Computed values

Formula	Space group	System	Functional	Remark	Surface energy γ [J/m2]
Y-Au-Al compound YAu6Al	#12	(010) face, thickness t = 6.5 Å	HSE06	doubtful: it includes the strain energy of another functional's geometry	1.0